We ran DFT (PBEsol) on MgCo2 [Fd-3m, no. 227] and found that its volume is 12.8 A^3/atom.
We ran rMS-RPBEl on Na2HgMnCl6 [R3] and found that its volume is 25.9 A^3/atom.
When ZrTa6Nb2 [P-3m1, no. 164] is calculated with PET-OMat-S (machine-learned potential), the volume is 18.8 A^3/atom.
When VCo7 [P-6m2, no. 187] is calculated with r2SCAN meta-GGA (remark: doubtful), the volume is 10.8 A^3/atom.